formula  symmetry  system  functional  electron work function [eV]
CsRbTlSb  Imm2  (100) surface, 6.9 Å film  GGA-PBEsol  2.53